First-principles data

Q: What does RPBE give for CaHfAg2Sn4 (space group P4/mmm, no. 123) (ε_[110] = -1.5%, uniaxial)?
A: The D(E) averaged from about 0.2 eV below to about 0.2 eV above EF is 0.414 states/eV per atom.

Task: estimate the PBEsol result for Ti2VPt (space group Fm-3m).
Answer: cell volume per atom 14.6 Å^3/atom